HfGeN2O (Cc, No. 9), (001) biaxial strain, ε = -1% by PBEsol -> harmonic average of the effective mass of holes over crystal directions 2.442 mₑ, E_strain 1.866 meV per atom, average in-plane normal stress (+ tensile, − compressive) -1.629 GPa